DFT results

LaYPS (R3m) was studied in PBEsol (remark: without LO-TO splitting), where its maximum zone-center phonon frequency (no LO-TO splitting) equals 303 cm-1.

N substituting for O (site 1 of 24) in K4H4Se2Mo5O23 (C2) (1 in 46) was studied in PBEsol, where its net spin magnetisation per cell equals 1 μB and its max. atomic spin moment ms equals 0.315 μB.

Within PBEsol, a (110) slab of AgAuCaSr (F-43m) (10.5 Å thick layer) is found to have an electron work function of 2.59 eV.

Within PBEsol, Hf3Co2Cu (P4/mmm) is found to have an elastic stiffness constant C33 of 240.6 GPa, an elastic stiffness constant C44 of 51.48 GPa, a VRH Poisson's ratio of 0.348, a longitudinal wave speed cL in a polycrystal of 4.326 km s⁻¹, a shear sound speed (polycrystalline) of 2.089 km s⁻¹ and a Debye temperature from elastic constants of 280.6 K.

Cr2LaSiGeC (P4mm) was studied in mBEEF, where its mean density of states in a window of roughly ±0.4 eV centred on EF equals 0.515 states/eV per atom, its spin polarization near the Fermi level equals -6.73 % and its max. atomic spin moment ms equals 1.647 μB.

Within PBEsol, the (100) surface of Tb2Ni2Sn (P4/mbm) (7.2 Å film) is found to have a mean nearest-neighbour distance of 2.585 Å, a geometric slab thickness excluding atomic radii of 5.942 Å and a shortest nearest-neighbor distance of 2.426 Å.

IrNi3Ge2 (Pmc21) was studied in HLE17, where its mean density of states in a window of roughly ±0.4 eV centred on EF equals 0.366 states/eV per atom.

Within optB88-vdW, a (001) film of ScZnIn2 (about 7 Å thick ({0001} on the underlying hexagonal axes), with Hg for the outermost In) is found to have a mean density of states in a window of roughly ±0.2 eV centred on EF of 0.584 states/eV per atom.

Within r²SCAN, neutral Sn_K in SnTaK2O6 (Fm-3m) (pure-element reservoirs, 30-atom supercell) is found to have a ΔEf of -2.42 eV.

Within PET-OMAD-S (machine-learned potential), Ga6AlBP4Sb4 (Cm) is found to have a bulk modulus of 65 GPa.

Within r²SCAN, Ga2CuLiSe4 (I-42m) is found to have a theoretical widest DOS gap near the Fermi level EF of 0.892 eV and a theoretical occupied-unoccupied gap of 0.892 eV.

AgPt5 (Cmmm) was studied in r²SCAN, where its unit-cell parameter a equals 3.976 Å, its unit-cell edge length b equals 11.97 Å, its length of lattice vector c equals 3.914 Å, its density ρ equals 19.32 g/cc, its mean nearest-neighbour distance equals 2.775 Å and its shortest nearest-neighbor distance equals 2.764 Å.

Within r²SCAN, Pt_Fe (15-fold site) in Fe5Si3 (P63/mcm) (site fraction 1/20) is found to have an energy of substitution of -0.88 eV.

Within BEEF-vdW, a (110) slab of RhMnTiGe (F-43m) (6.3 Å thick layer) is found to have an electron work function of 4.58 eV.

Within PBEsol+DMFT, Pb_Mn in L21 AlCo2Mn (site fraction 1/8) is found to have a maximum PM-phase persistent d-shell moment of 3.292 μB and a maximum short-time (τ = 0) d-shell moment of 3.501 μB.

A (110) slab of BiGaPt2Hf2 (I-42d) (4.5 Å thick layer) was studied in PET-MAD-S 1.6 (machine-learned potential), where its surface formation energy equals 1.56 J/m2.

A neutral In interstitial in La14InAl (P4/mmm) (32-atom cell, from the pure elements) was studied in BEEF-vdW (remark: doubtful: it includes the strain energy of another functional's geometry), where its ΔEf equals 0.58 eV.

Mn2CrSi (P4/mmm) was studied in r²SCAN, where its formation energy from the elements equals -0.02 eV per atom.

Al_Si (site 4 of 4) in HfSi2C3 (P3m1) (with 25% aluminum) was studied in LDA (remark: doubtful), where its net spin magnetisation per cell equals 0.094 μB and its max. atomic spin moment ms equals 0.034 μB.

A (100) slab of In2NbHf5 (I4/mmm) (8.7 Å thick layer) was studied in PET-OMAD-S (machine-learned potential), where its surface formation energy equals 1.48 J/m2.

Experimentally, BaO (Fm-3m) has an electron affinity of 0.57 eV. Within r²SCAN, the (10-10) surface of BaO (P63/mmc) (3.9 Å film) is found to have an E_vac − E_CBM of 0.81 eV.

A (010) slab of Ba3NF3 (P21/m) (4.0 Å thick layer) was studied in LDA, where its ionization potential equals 1.89 eV.

Within WC, a (010) slab of BiCuBaTe3 (P21/m) (13.2 Å thick layer) is found to have an E_vac − E_CBM of 3.32 eV.

Within HSE06, In2Cu9Mg (C2/m) is found to have a mean density of states in a window of roughly ±0.4 eV centred on EF of 0.297 states/eV per atom.